Simulation summary

Formula & System & Method & Remark & Result \\
\hline
CH$_2$N(CH$_2$)NH$_2$/Cu(111) & - & rev-vdW-DF2 & - & Bader charge on the adsorbate (net) -0.12 e; adsorbate-induced work function change, one adsorbate per 0.9 nm² -1.16 eV; harmonic ν$_{max}$ of the adsorbate 3412 cm^-1 \\
cyclo[CCHCHCHCH] adsorbed on Rh(111) precovered with 3.0 I per nm² & 1.01 nm² cell & rev-vdW-DF2 & - & Bader charge on the adsorbate (net) -0.33 e; ΔΦ (after minus before adsorption) -0.26 eV; harmonic ν$_{max}$ of the adsorbate 3099 cm^-1 \\
MgCp2 adsorbed on hydroxylated monoclinic HfO2(-111), with 2.3 terminal OH and 2.3 bridging OH per nm² & not dissociated, surface concentration 0.76E14 cm-2 & r2SCAN+rVV10 & partly dissociated, with a bond stretched by over 18% & Bader charge on the adsorbate (net, positive for electron loss) 0.21 e; vacuum level shift ΔE$_{vac}$ due to adsorption 0.13 eV \\
adsorbed H atom on the mixed Co–Si termination of CoSi(100) in the presence of preadsorbed O (7.7 atoms nm⁻²) & in-plane cell area 1.17 nm² & rev-vdW-DF2 & the surface itself rearranges; the layer rearranges into a lower form than its reference; an adsorbed state may be short-lived; the layer has a lower arrangement that the search missed & Bader charge on the adsorbate (net) -0.34 e; ΔΦ (after minus before adsorption) 0.02 eV; harmonic ν$_{max}$ of the adsorbate 1653 cm^-1 \\
Hf(OEt)4 adsorbed on Mo(110), with half a layer of O in threefold hollows (2×1) & not dissociated, surface concentration 0.55E14 cm-2 & r2SCAN+rVV10 & - & Bader charge on the adsorbate (net, positive for electron loss) 0.14 e; change in surface work function due to the adsorbate -0.78 eV \\
SiCl$_4$ adsorbed on 4H-SiC(000-1) with monolayer H termination of the top C atoms & not dissociated, surface concentration 1.02E14 cm-2 & r2SCAN+rVV10 & - & Bader charge on the adsorbate (net, positive for electron loss) -0.01 e; vacuum level shift ΔE$_{vac}$ due to adsorption -0.02 eV \\
Al/Rh-terminated RhAl(110) with adsorbed Rh(C$_2$H$_5$)F & - & rev-vdW-DF2 & - & Bader charge on the adsorbate (net) -1.13 e; adsorbate-induced work function change, one adsorbate per 1.01 nm² -0.52 eV; harmonic ν$_{max}$ of the adsorbate 3037 cm^-1 \\
BuPO3H2 adsorbed on bare β-Mo2N(001) & not dissociated, surface concentration 0.69E14 cm-2 & r2SCAN+rVV10 & partly dissociated, with a bond stretched by over 18%; the surface is metastable, as it has a lower form; at best metastable, as a reacted form is lower in r2SCAN+rVV10 & Bader charge on the adsorbate (net, positive for electron loss) -1.17 e; change in surface work function due to the adsorbate -0.14 eV \\